Simulation summary

CC(O)CHC(C)O* → CCCHC(C)O* + O* on Al/Cu-terminated η2-CuAl(001) (axes b < c < a)
functional: RPBE//rev-vdW-DF2
remark: not checked against measurements; the surface itself rearranges
reaction energy at infinite separation of the adsorbed species: -0.94 eV

C₂H₄* → CH₂CH* + H* on Ir(100)
functional: rev-vdW-DF2
remark: not checked against measurements
reaction energy at infinite separation of the adsorbed species: -0.41 eV

SiH₂OC(CF₃)(CHC(CF₃)(O))* → SiHOC(CF₃)(CHC(CF₃)(O))* + H* on Rh(100)
functional: optB88-vdW//rev-vdW-DF2
remark: not checked against measurements
reaction energy at infinite separation of the adsorbed species: -0.82 eV

α-cristobalite SiO2(101) with 4.9 single silanols per nm², reaction Mg-O-H* + SiH3(NiPr2) → Mg-O-SiH3* + HNiPr2 (next cycle's ligand exchange; following O-H* + MgCp2 → O-Mg(C5H5)* + CpH and then O-Mg(C5H5)* + H2O → O-Mg(OH)* + CpH; the grafted Mg is bonded to two O and one OH of the surface), 1.63 nm² cell
functional: rev-vdW-DF2//r2SCAN+rVV10
remark: not checked against measurements; the reference surface relaxed to a lower form; the starting fragment isn't quite the equation's; the surface rearranged as it relaxed
overall reaction energy ΔE (isolated reactants → isolated products): -0.58 eV

reaction Hf(N(CH3)2)3(NH)* → Hf(N(CH3)2)3N* + H* on Hf/N-terminated HfN(100)
functional: r2SCAN+rVV10//rev-vdW-DF2
remark: this method puts whole depositions too far uphill
reaction energy at infinite separation of the adsorbed species: 0.02 eV